Computed values

Ag<sub>4</sub>SrSe<sub>2</sub>I<sub>2</sub> (P4/mmm) by PET-OMat-S (machine-learned potential) → atomic volume 31.4 Å^3/atom
Ta<sub>2</sub>AuLi (Pmmm) by MACE-MPA-0 (machine-learned potential) → atomic volume 16.4 Å^3/atom
In6AlP5As2 (I4mm) by DFT (PBEsol) → atomic volume 20.7 Å^3/atom
PZT 50/50 (Pb<sub>2</sub>ZrTiO<sub>6</sub>) (P4mm) by r2SCAN+rVV10 → atomic volume 13.6 Å^3/atom
SnSeTe (P3m1) by PBE+D3(BJ) → atomic volume 27.1 Å^3/atom
Ba2TiPbO6 (P4/mmm), at 4 GPa by MACE-MPA-0 (machine-learned potential) → atomic volume 14.3 Å^3/atom
spinel ZnNi<sub>2</sub>O<sub>4</sub> by DFT (PBEsol) → atomic volume 9.7 Å^3/atom
Hf3NiSi4 (Pm) by DFT (PBEsol) → atomic volume 15.8 Å^3/atom
CrFe<sub>3</sub>O<sub>6</sub> (R3) by DFT-LDA → atomic volume 9.1 Å^3/atom
Ta<sub>2</sub>NbCN<sub>2</sub> (Pm) by MACE-MPA-0 (machine-learned potential) → atomic volume 11.7 Å^3/atom
ordered Sc<sub>0.5</sub>In<sub>0.5</sub>N (P4/mmm) by r2SCAN meta-GGA → atomic volume 12.1 Å^3/atom
Ge<sub>2</sub>InGaTe<sub>5</sub> (P3m1), (0001) biaxial strain, ε = +0.75% by rev-vdW-DF2 → atomic volume 28.5 Å^3/atom
AgLiSb<sub>2</sub>F<sub>12</sub> (R-3m), at 10 GPa by DFT (PBEsol) → atomic volume 14.5 Å^3/atom
ordered Na<sub>0.8</sub>Li<sub>0.2</sub>F (R-3m), uniaxial strain ε = +0.5% along [0001] by DFT (PBEsol) → atomic volume 11.6 Å^3/atom
WAg (Pm-3m), at 8 GPa by r2SCAN meta-GGA → atomic volume 15.8 Å^3/atom
Ca2As (I4/mmm) by PET-MAD-S 1.6 (machine-learned potential) → atomic volume 27.1 Å^3/atom
Fe<sub>4</sub>Co<sub>3</sub>Ni (P4/mmm) by MACE-MPA-0 (machine-learned potential) → atomic volume 11.7 Å^3/atom
RbTe<sub>2</sub>Se<sub>6</sub> (R-3m), at 1 GPa by PET-MAD-S 1.6 (machine-learned potential) → atomic volume 33.5 Å^3/atom
SnGe (Fmmm) by DFT (PBE) → atomic volume 24.1 Å^3/atom
Ge<sub>5</sub>Si (Imm2), uniaxial strain ε = -2% along [100] by GFN1-xTB (tight binding) → atomic volume 23.7 Å^3/atom
Sr2RuSnO6 (I4/m), +0.8% uniaxial strain along [001] by DFT (PBEsol) → atomic volume 12.7 Å^3/atom
TaNb5N6 (Imm2) by SevenNet-0 (machine-learned potential) → atomic volume 11.1 Å^3/atom
TiNbC2 (P4/mmm) by MACE-MPA-0 (machine-learned potential) → atomic volume 10.8 Å^3/atom
W3MoSe3Te5 (Pm), +0.8% uniaxial strain along [010] by r2SCAN+D3(BJ) → atomic volume 24.2 Å^3/atom
SrPbTi<sub>2</sub>O<sub>6</sub> (P4mm), ordered P4mm structure with 33% unlike-atom pairs by DFT (PBEsol) → atomic volume 12.0 Å^3/atom
Dy2Pt2Ni3Sn3 (Ibam) by DFT (PBE) → atomic volume 19.4 Å^3/atom
YScBN<sub>3</sub> (P3m1) by PET-OMat-S (machine-learned potential) → atomic volume 10.5 Å^3/atom
ordered GaP<sub>0.875</sub>As<sub>0.125</sub> (R3) by GFN1-xTB (tight binding) → atomic volume 21.0 Å^3/atom
In<sub>2</sub>GaAl<sub>2</sub>As<sub>5</sub> (R3m) by PET-MAD-S 1.6 (machine-learned potential) → atomic volume 25.1 Å^3/atom
Mg<sub>2</sub>CdCaSe<sub>4</sub> (Cm) by DFT (PBEsol) → atomic volume 28.6 Å^3/atom
Hf2Zr2S3Se5 (P3m1), +1% biaxial strain in the (0001) plane by MACE-MPA-0+D3(BJ) (machine-learned potential) → atomic volume 23.7 Å^3/atom
Cr<sub>5</sub>Co<sub>10</sub>In<sub>4</sub>Bi (R-3m) by DFT (PBE) → atomic volume 13.6 Å^3/atom